First-principles data

Within HSE06@PBE, ZnSnO2 in P4mm is found to have a calculated band gap of 2.19 eV.